Computed values

hydrogen interstitial near the interface between orthorhombic HfO2(100) and amorphous SiO2, depth of 2.8 Å in amorphous SiO2 from interface 2, 1 O neighbor(s) in charge state +1, 1 Hf and 1 Si neighbor(s) in charge state -1; HSE06 (remark: one site in one model; one charge is only metastable; its depth differs with its charge; this method missed its lab check); transition level above valence band of orthorhombic HfO2 (+1/0): 6.28 eV; transition level below conduction band of orthorhombic HfO2 (+1/0): -0.25 eV; transition level above valence band of amorphous SiO2 (+1/0): 6.75 eV; transition level below conduction band of amorphous SiO2 (+1/0): 0.73 eV